{"formula": "Cd3HgSTe3", "sg": "P3m1, trigonal", "xc": "PET-OMat-S (machine-learned potential)", "volume per atom [A^3/atom]": 33.8}